Computed values

## O-deficient site (V_O) with added F close to the a-Al2O3/a-SiO2 interface, 0.5 Å into the amorphous SiO2 from interface 1
HISS results
remark: one site in one model; includes a wider rearrangement of the stack; the same calculation in HSE06 missed its lab check
defect level (+1/-1) above E_V of a-Al2O3: 5.04 eV

## interstitial O near the interface of amorphous Al2O3 on amorphous In3GaZn2O8, 7.3 Å into the amorphous In3GaZn2O8 from interface 2, bonded to 1 In + 1 O + 1 Zn at charge +2, bonded to 2 In + 2 Zn at charge -2
DFT-HSE06 results
remark: one site in one model; a metastable level; the glass itself may hold the carrier; this method missed its lab check
defect level (-1/-2) above E_V of a-Al2O3: 1.89 eV
(-1/-2) charge transition level below the CBM of amorphous Al2O3: 3.55 eV